Formula  Theory  r(C···H) of the scissile bond in the transition structure [Å]  Absolute value of the transition-state imaginary frequency, frozen slab [cm^-1]  net Bader charge on the adsorbate in the activated complex [e]  ZPE correction to the forward barrier [eV]
the reaction CH3CHCHCH2* → CH2CHCHCH2* + H* on Ru(0001)  rev-vdW-DF2  1.47  853  -0.41  -0.16